{"formula": "Au on Si's site with added H near the interface of SiO2 on Si0.75Ge0.25(001) strained to Si", "case": "located in Si0.75Ge0.25, interface 1 at a distance of 3.6 Å", "xc": "DFT-HSE06", "remark": "one site in one model; not checked against measurements", "binding energy (positive if bound) relative to interstitial H 8.3 Å into the Si0.75Ge0.25 (Fermi level at the VBM of Si0.75Ge0.25) [eV]": 0.82, "binding energy (positive if bound) relative to interstitial H 8.3 Å into the Si0.75Ge0.25 (Fermi level at mid-gap of Si0.75Ge0.25) [eV]": 1.15, "binding energy (positive if bound) relative to interstitial H 8.3 Å into the Si0.75Ge0.25 (Fermi level at the CBM of Si0.75Ge0.25) [eV]": 0.74}